Calculated properties

r2SCAN+rVV10 + transition-state theory with a kT/h prefactor gives a dangling bond of O3≡Si• type near the Si(110)/SiO2 interface (4.3 Å into the amorphous SiO2 from interface 2, total charge 0, reaction: Si-H + HCl → Si-Cl + H2) (remark: one path at one site in one model; the reactants have a lower arrangement; not checked against measurements) a log10 of the zero-point-corrected forward rate per second (at 125 °C) of 1.2 and a log10 of the zero-point-corrected forward rate per second (at 400 °C) of 6.2.

HSE06 gives a substitutional Ga atom in carbon (space group #227) (charge +1, spin 1, about C3v symmetry, nucleus: C with 4 C at 1.53 to 1.54 Å, 3.73 Å from the atom with the most spin, mean of 6 alike) (remark: probably depends on the cell's size) an isotropic ¹³C hyperfine coupling a of 1.24 MHz, an axial ¹³C hyperfine coupling b (A∥ = a + 2b) of 0.95 MHz, a net spin on the atom (in its Voronoi cell) of 0.011 electrons, a net s spin on the atom (in its PAW sphere) of 0.001 electrons and a net p spin on the atom (in its PAW sphere) of 0.008 electrons.

HSE06 predicts that a substitutional P impurity at the Si site in disilicon dinitride oxide (space group #36) (spin-polarized, total moment 1 μB at charge state -2 and 0 μB at charge state -3, not the lowest-energy structure but a metastable one at charge state -2) (remark: it has rearranged away from the named sites; one charge is never the lowest (negative U)) has a transition level above valence band (-2/-3) of 5.59 eV and a transition level below conduction band (-2/-3) of 1.01 eV.

r2SCAN predicts that an O atom (bonded to 1 In, 2 Ga and 1 Zn; to 1 In and 2 Ga without the defect; 2.52 Å from the defect) at an O vacancy holding two H (charge 0; as two H on metals; the missing O was bonded to 3 Ga and 1 Zn; nearest metals Ga at 1.7 Å, Ga at 2.0 Å, Ga at 2.4 Å, Zn at 2.7 Å and Ga at 3.5 Å) in amorphous In-Ga-Zn-O (In:Ga:Zn = 1:4:1) (remark: such values missed their lab check; a learned potential made the glass) has a quadrupole coupling C_Q of ¹⁷O of 4.57 MHz and a field-gradient asymmetry η of 0.50.

optB88-vdW//rev-vdW-DF2 gives the dissociation of adsorbed Mo(CO)3 into adsorbed Mo(CO)2 and CO on the Si-terminated Mo5Si3(110) surface (remark: this method puts whole depositions too far uphill) a reaction energy (each species adsorbed separately) of -0.09 eV.

rev-vdW-DF2 on r2SCAN+rVV10 geometries predicts that single Cd atom on freestanding pristine monolayer HfS2 in the 1T phase (remark: the same calculation in r2SCAN+rVV10 missed its lab check) has a binding energy (at its deepest site, against the free atom, positive if bound) of 0.17 eV.

harmonic transition-state theory on rev-vdW-DF2 gives the reaction HCOOH* → COOH* + H* on Mo(110) precovered with 7.1 CO per nm² (1.12 nm² cell) (remark: this method missed its lab check on clean surfaces' barriers; the barrier may be too high, as the path starts above the reactants' lowest state) a log10 of the forward rate constant in s⁻¹ (200 °C) of 9.6, a log10 of the forward rate constant in s⁻¹ (300 °C) of 10.3, a log10 of the forward rate constant in s⁻¹ (400 °C) of 10.7 and a log10 of the backward rate constant in s⁻¹ (300 °C, per site at unit coverages) of 5.4.

PBEsol on r2SCAN+rVV10 geometries predicts that the short-circuited Rh/PbZr0.5Ti0.5O3/Rh heterostructure (tetragonal P4mm film, all layers (001)-oriented) (thickness 17 cation planes, PbO termination, alloy modelled as an ordered structure, fcc Rh electrodes lattice-matched to the film, single-domain) (remark: not checked against measurements; the electrode is strained by up to 6.0%; an interface reacted) has an out-of-plane electric field in the film (negative if it opposes the polarization) of 0.1 MV/cm.

HSE06 on r2SCAN geometries predicts that an O atom (bonded to 2 Ga and 1 Zn at 1.83 to 1.96 Å) in a-GaZnO (Ga:Zn = 5:1) (melt-quench model no. 5, without defects) (remark: such values missed their lab check; a learned potential made the glass) has a quadrupole coupling C_Q of ¹⁷O of 5.95 MHz.

HSE06 on r2SCAN geometries gives an O atom (bonded to 3 In and 1 Ga; 3.70 Å from the defect) at an O vacancy (charge +2; the missing O was bonded to 2 In and 2 Zn; nearest metals Zn at 2.1 Å, In at 2.2 Å, In at 2.4 Å, Zn at 3.1 Å and In at 3.8 Å) in amorphous In-Ga-Zn oxide (In:Ga:Zn = 3:1:1) (remark: such values missed their lab check; a learned potential made the glass) a quadrupole coupling C_Q of ¹⁷O of 3.84 MHz.

r2SCAN+rVV10//rev-vdW-DF2 gives the reaction Si2H6* → SiH3SiH2* + H* on Si-terminated PtSi(011) (axes b < a < c) precovered with 15.8 Si per nm² (1.58 nm² cell) (remark: the same calculation in rev-vdW-DF2 missed its lab check on clean surfaces' barriers; the search may have missed a lower arrangement of the layer; the clean surface was searched harder than the layer) an energy of the transition state less that on the clean surface, both relative to the gas of 0.43 eV.

PBEsol on HSE06 geometries gives a substitutional Nb impurity at the Hf site paired with a missing O atom in baddeleyite-type hafnium dioxide (charge 0, spin 1/2, on the O site with 4 Hf at a mean 2.20 Å, about C1 symmetry, nucleus: Hf with 7 O at 2.04 to 2.24 Å, 3.56 Å from the atom with the most spin) a net spin on the atom (in its Voronoi cell) of 0.004 electrons.

ωB97M-V/SMD//B3LYP-D4 predicts that the first intermediate in the aqueous cleavage of the Si-Si bond of SiH3-SiH3 (a cluster model of silicon) by OH⁻ (1 further explicit water, etchant at 1 mol/L, associative path; at this point: adduct) has a Si-Si Wiberg bond order (bond to the leaving group) of 0.95, an intrinsic atomic orbital charge on the central Si of 0.57 e, an intrinsic atomic orbital charge on the leaving Si of 0.29 e and a Si-O Wiberg bond order (new bond) of 0.39.

r2SCAN+rVV10 predicts that the reaction AlHMe2 → AlMe2* + H* (dissociative adsorption) on clean Cu(111) (lateral cell area of 0.88 nm²) has a zero-point correction to the adsorption energy before reaction of 0.02 eV and a zero-point correction to the reaction energy (from the separated reactants to the product) of 0.01 eV.

r2SCAN+rVV10 predicts that the etch step (*Ge)GeH2F → *GeF + GeH2(g) (GeH2 leaving) on Ge(111), with one H on each top Ge atom (1.25 nm² cell) has a zero-point correction to the reaction energy (to the separated products) of -0.15 eV.

PBEsol on HSE06 geometries gives a substitutional S impurity at the O site paired with a missing O atom in alpha-quartz silicon dioxide (charge -1, spin 1/2, about C1 symmetry, nucleus: Si with 3 O at 1.66 to 1.68 Å and 1 Si at 2.37 Å, 2.37 Å from the atom with the most spin) (remark: a lower, rearranged state exists; the isotropic part lacks core polarization) an isotropic ²⁹Si hyperfine coupling a of -461 MHz and an axial ²⁹Si hyperfine coupling b (A∥ = a + 2b) of -23.4 MHz.

harmonic transition-state theory on rev-vdW-DF2 gives the reaction Al(N(CH3)2)3* + ZrCl4* → Al(N(CH3)2)3Cl* + ZrCl3* on Al-terminated D023-ZrAl3(110) (remark: this method missed its lab check on barriers) a log10 of the forward rate constant in s⁻¹ (200 °C, per site at unit coverages) of -1.8, a log10 of the forward rate constant in s⁻¹ (300 °C, per site at unit coverages) of 0.9, a log10 of the forward rate constant in s⁻¹ (400 °C, per site at unit coverages) of 2.9 and a log10 of the backward rate constant in s⁻¹ (300 °C, per site at unit coverages) of 9.4.

r2SCAN predicts that an O atom (bonded to 4 Zn; 3.05 Å from the defect) at an O vacancy holding one H (charge +1; as H on metal; the missing O was bonded to 1 In and 3 Zn; nearest metals In at 1.8 Å, Zn at 2.1 Å, Zn at 2.2 Å, Zn at 2.2 Å and In at 3.3 Å) in a-InZnO (In:Zn = 1:3) (remark: not checked against measurements; a learned potential made the glass; without the cell's charged background, about 0.2 eV higher per unit of positive charge; with the core hole its sign may differ) has an initial-state O 1s binding-energy shift (relative to its element's mean in the defect-free film) of 0.28 eV and an initial-state O 1s binding-energy shift (relative to the same atom without the defect) of 0.28 eV.

PBEsol predicts that B diffusion along the symmetric tilt grain boundary of hcp Ru with boundary plane (10-11) and tilt axis [1-210] (remark: the same calculation in r2SCAN missed its lab check) has an activation energy including any defect formation (along [1-210]) of 1.19 eV, an activation energy including any defect formation (along [10-1-2]) of 2.18 eV, an activation energy in the easiest direction minus the bulk's of -0.62 eV and an activation energy in the easiest direction minus the bulk's, plus the segregation energy of -1.17 eV.

PBEsol on r2SCAN geometries predicts that an extra Ca atom in hydrogenated amorphous silicon, with 10% H (charge +1, Fermi level at mid-gap, mean over cells' lowest sites) (remark: not checked against measurements; a learned potential made the glass; the glass settled further in some cells; charge or spin leaves the guest in some cells; this method may prefer other sites) has a solution energy (against bulk Ca) of -1.25 eV and a solution energy (against a free Ca atom) of -3.36 eV.

HSE06 gives Ni on Al's site in rhombohedral LaAlO3 (space group R-3c) (net spin 0 μB at charge +1 and 1 μB at charge 0) (remark: such values missed their lab check) an emission width at 0 K (electron capture at charge +1) of 0.58 eV.

PBE0-D3(BJ)//ωB97X-D3(BJ) gives the homogeneous gas-phase abstraction Al(CH3CH(CH3)O)(CH3)2 + Cl ⟶ Al(CH3C(CH3)O)(CH3)2 + HCl a reaction enthalpy at 298 K of -56.0 kJ/mol.

rev-vdW-DF2//r2SCAN+rVV10 predicts that the etch reaction ZnF2(s) + 2 CH3COOH(g) → Zn(CH3COO)2(g) + 2 HF(g) of bulk ZnF2 (space group P42/mnm) (remark: only r2SCAN+rVV10 has a lab check's verdict) has an overall reaction energy per atom removed of 1.79 eV.

PBEsol predicts that vanadium atoms randomly occupying nickel lattice sites in nickel monosilicide (space group #62) (6% Ni-site defects, equivalent to 3.1 in every 100 lattice sites, spins initialized ferromagnetically) has a density of 5.99 g/cm³ and a volume change from the perfect crystal with as many sites (uncertain by 0.5 points or more) of 1.1 %.

optB86b-vdW on r2SCAN geometries gives Ge in an interstitial position in tantalum mononitride (space group #187) (remark: not checked against measurements; it pushes an atom of N off its site) a solution energy (against bulk Ge) of 9.85 eV.

binary-encounter-Bethe (BEB) theory on Hartree-Fock orbitals with an ωB97M-V threshold predicts that gaseous Al(O)Me (name: methyloxoaluminium) (remark: this method missed its lab check) has a peak total electron-impact ionization cross section of 7.87 Å².

RPBE on rescaled r2SCAN geometries predicts that C in an interstitial position in AlTi2N (space group #194) (host N forced off its site and replaced there by C, exposed to 1 bar CH4 + 1 bar H2, compound formation suppressed) (remark: not checked against measurements; the lowest interstitial has a host atom off its site, which may take a high barrier to reach; in the undisturbed crystal it would dissolve less, bind to vacancies more strongly and perhaps move faster; beyond the dilute limit, so only a formal value) has a log10 of the solubility in C atoms per host atom (800 °C) of -1.6.

r2SCAN predicts that polar orthorhombic (Pca21) ZrO2 with Al on 3.12% of the cation sites and Cl on 1.56% of the anion sites (zero stress, one Zr31AlO63Cl special quasirandom structure (SQS)) has a mean static permittivity (at fixed strain) of 26.3, a static permittivity along the long axis a (at fixed strain) of 21.2, a static permittivity along b (at fixed strain) of 28.4 and a static permittivity along the polar axis c (at fixed strain) of 29.4.

DD-r2SCAN gives a substitutional Hf impurity at the In site paired with a missing Ga atom in IGZO (space group #10) (with an ordered cation distribution, In sublattice site surrounded by 6 O at 2.19 Å on average, net spin moment 3 μB when the charge is +3 and 2 μB when it is +2) (remark: the same atoms are lower as another defect; the spin is unsure; an unsure charge correction) a mass-weighted displacement ΔQ between the charge states (+3/+2) of 3.75 amu^½ Å and a largest displacement of an atom between the charge states (+3/+2) of 0.27 Å.

r2SCAN molecular dynamics gives the recoil ejection of MoF from the surface of monolayer of MoS2 with S replaced by F at 1.4 per nm² (outward-normal kick to the whole MoF group incl. shared ligands, 5 Mo-S and 2 F-Mo bonds to the surface, Mo 1.58 Å below the highest atom, 1.40 nm² cell, 0 K, one trajectory, 15.72 eV recoil) a magnetic moment within the MoF's atomic spheres (at 109.09 fs) of 2.63 μB, a magnetic moment within the MoF's atomic spheres (at 132.84 fs) of 3.42 μB, a magnetic moment within the MoF's atomic spheres (at 158.99 fs) of 3.62 μB, a magnetic moment within the MoF's atomic spheres (at 191.4 fs) of 3.90 μB, a magnetic moment within the MoF's atomic spheres (at 230.63 fs) of 3.90 μB and a magnetic moment within the MoF's atomic spheres (at 282.94 fs) of 3.93 μB.

r2SCAN with half a core hole predicts that an O atom (neighbours In at 2.06 Å (which has 5 O), In at 2.07 Å (6 O), In at 2.14 Å (6 O)) in amorphous In-Ga-Zn oxide (In:Ga:Zn = 3:2:1) (defect-free, quenched sample 5, 1 eV broadening, energy scale calibrated to ZnO's measured peak) (remark: not checked against measurements; a learned potential made the glass) has a peak cross-section of the O K-edge absorption (1st of 3 peaks) of 1.08 Mb, a peak cross-section of the O K-edge absorption (2nd of 3 peaks) of 0.90 Mb and a peak cross-section of the O K-edge absorption (3rd of 3 peaks) of 0.76 Mb.

HISS predicts that O vacancy with added N near the amorphous HfO2/amorphous Al2O3 interface (0.1 Å deep in a-Al2O3, measured from interface 1) (remark: one site in one model; a metastable level in HSE06; includes a wider rearrangement of the stack; the same calculation in HSE06 missed its lab check) has a transition level above valence band of amorphous HfO2 (+3/+2) of 1.71 eV and a transition level above valence band of amorphous HfO2 (0/-1) of 2.91 eV.